Computed values

* amorphous InGaZnO4 of low density (5.53 g/cm³), O atom (bonded to 4 In; 3.71 Å from the defect) at interstitial H (charge +1; as a hydroxyl; nearest metals In at 2.6 Å, Zn at 2.7 Å, In at 2.8 Å, Ga at 3.0 Å and In at 3.1 Å): HSE06 on r2SCAN geometries (remark: such values missed their lab check; a learned potential made the glass) C_Q (e²qQ/h) of ¹⁷O 1.64 MHz
* a-InGaZnO (In:Ga:Zn = 1:3:2), O atom (bonded to 1 In, 1 Ga and 1 Zn at 1.84 to 2.22 Å), quenched sample no. 3, free of defects: r2SCAN with semicore states (remark: such values missed their lab check; a learned potential made the glass) C_Q (e²qQ/h) of ¹⁷O 4.96 MHz
* amorphous In-Ga-Zn oxide (In:Ga:Zn = 2:1:1), O atom (bonded to 2 In and 1 Ga; 3.49 Å from the defect) at interstitial H (charge -1; as H on metal; nearest metals In at 1.7 Å, Zn at 2.3 Å, Ga at 3.0 Å, In at 3.4 Å and In at 3.4 Å): LAK on r2SCAN geometries (remark: such values missed their lab check; a learned potential made the glass; usually not the lowest form at this charge) C_Q (e²qQ/h) of ¹⁷O 4.58 MHz
* a-InGaZnO (In:Ga:Zn = 2:2:1), O atom (bonded to 2 In and 1 Ga at 1.81 to 2.50 Å), quenched sample no. 3, free of defects: HSE06 on r2SCAN geometries (remark: such values missed their lab check; a learned potential made the glass) C_Q (e²qQ/h) of ¹⁷O 5.78 MHz